First-principles data

formula & space group & functional & remark & ΔH$_f$ [eV/atom] \\
\hline
Ti$_3$Si & Pm$\bar{3}$n, #223 & DFT (r2SCAN) & - & -0.46 \\
TiRuCu$_4$ & F$\bar{4}$3m, #216 & hybrid DFT (HSE06) & - & 0.03 \\
Ba$_2$SbBr & R$\bar{3}$m, #166 & DFT-PBEsol & - & -1.59 \\
tetragonal As1 Br2 I1 Sr3 & P4/mmm, no. 123 & MS-B86bl & - & -1.77 \\
TiTaAl$_2$ & P2/m, #10 & DFT (r2SCAN) & - & -0.15 \\
RbK2YI6 & R-3 & PET-OMat-S (machine-learned potential) & - & -1.60 \\
monoclinic Br1 Ca2 I1 O1 & C2/m, no. 12 & DFT (r2SCAN) & - & -2.60 \\
BaAl$_2$ & Fd$\bar{3}$m, #227 & PET-OMAD-S (machine-learned potential) & - & -0.22 \\
H$_2$Br$_3$ & Fdd2, #43 & DFT (LDA) & doubtful & -0.24 \\
Ca$_2$BiSbO$_6$ & R$\bar{3}$, #148 & vdW-DF & - & -2.14 \\
MgFeO$_2$ & P4/mmm, #123 & SOGGA & - & -1.76 \\
In2VAsO8 & Amm2 & TM & - & -1.80 \\
Ti$_3$Ru & Cmcm, #63 & rVV10 & - & -0.36 \\
Rb$_2$TlI$_3$ & Immm, #71 & hybrid DFT (HSE06) & - & -1.41 \\
Ti$_3$Mo$_2$Si$_2$C$_7$ & R3m, #160 & SevenNet-0 (machine-learned potential) & - & -0.06 \\
MgIr$_2$Ga & Fm$\bar{3}$m, #225 & RPA@PBEsol & doubtful: it includes the strain energy of another functional's geometry & -0.48 \\
NbV$_2$MoB$_4$ & Amm2, #38 & hybrid DFT (HSE06) & - & -0.85 \\
Ag2CdGeSe4 & I-4 & DFT (r2SCAN) & - & -0.38 \\
Cd5STe4 & I-4m2 & vdW-DF-cx & doubtful: it includes the strain energy of another functional's geometry & -0.37 \\
VSi$_2$I$_6$ & C2/m, #12 & N12 & doubtful: it includes the strain energy of another functional's geometry & -0.07 \\
Be$_2$Zn & Fd$\bar{3}$m, #227 & hybrid DFT (HSE06) & - & 0.06 \\
AgCuGa2O4 & P-6m2 & hybrid DFT (HSE06) & - & -1.36 \\
CeAg2Ga & Fm-3m & PBEsol+D3 & - & -0.21 \\
Ba$_2$CdGa$_2$O$_6$ & C2/m, #12 & PBEsol+D3(BJ) & - & -2.06 \\